Calculated properties

When a C atom (bonded to 2 H, C and P) of intact adsorbed BuPO3H2 on amorphous SiO2 with 4.1 F per nm² (coverage 0.69 per nm²) is calculated with PBEsol ΔSCF on r2SCAN+rVV10 geometries (remark: not checked against measurements; one small patch, and a learned potential made the glass; the surface is metastable, as it has a lower form), the core-level C 1s binding-energy shift (relative to C bonded to 2 H, C and P in gaseous BuPO3H2) is 0.83 eV.
When a C atom (in C4F5; bonded to 2 C, and to O of the surface) of reacted hexafluorobutadiene (split into C4F5 (on O) and F (on Hf)) on aminated monoclinic HfO2(001), with 3.8 bridging NH2 and 3.8 bridging OH per nm² (coverage 0.95 per nm²) is calculated with PBEsol ΔSCF on r2SCAN+rVV10 geometries (remark: not checked against measurements; the surface is metastable, as it has a lower form; other products may be lower), the ΔEB(C 1s) relative to C(2 C, F) in gaseous C4F6 is -3.05 eV.
When a C atom (bonded to H, O and 2 C) of intact adsorbed AlMe2(OiPr) on Al2O3 (amorphous, 7.2 surface F per nm²) (coverage 0.90 per nm²) is calculated with PBEsol ΔSCF on r2SCAN+rVV10 geometries (remark: not checked against measurements; one small patch, and a learned potential made the glass; the surface is metastable, as it has a lower form; a bond of the surface opens), the ΔBE(C 1s) vs. C bonded to H, O and 2 C in AlMe2(OiPr)(g) is 0.76 eV.